Simulation summary

## Ba2ScTaO6 in P4/mmm, -2.4% biaxial strain in the (001) plane
r²SCAN results
energy relative to the unstrained cell: 20.09 meV/atom
mean in-plane stress, positive in tension: -10.04 GPa